At the r²SCAN level, CuPtTa in Imm2 shows an incompressibility of 237 GPa. At the r²SCAN level, GaTaZr in Ima2 shows a V/N of 18.4 Å3/atom.